Calculated properties

Crystal & Space group & System & Theory & V/N [Å³ per atom] \\
\hline
Rh5Zn & P4/mmm & ε_biax = +0.8% in the (001) plane & LDA & 13 \\